Simulation summary

Q: What does DFT (r2SCAN) give for CaTiN<sub>2</sub> (Pmmn) (remark: without LO-TO splitting)?
A: The top optical phonon is 844 cm⁻¹.

Q: What does DFT (r2SCAN) give for BaLa<sub>2</sub>WO<sub>7</sub> (P2<sub>1</sub>/c)?
A: The spontaneous polarisation is 0.0 μC/cm².

Task: estimate the r2SCAN+rVV10 result for K<sub>2</sub>S<sub>2</sub> (P-62m).
Answer: mean phonon frequency (K) 121 cm-1 and mean phonon frequency (S) 190 cm-1

Q: What does r2SCAN+rVV10 give for LaCuTeSe (P2<sub>1</sub>/c) (remark: without LO-TO splitting)?
A: The top optical phonon is 187 cm⁻¹.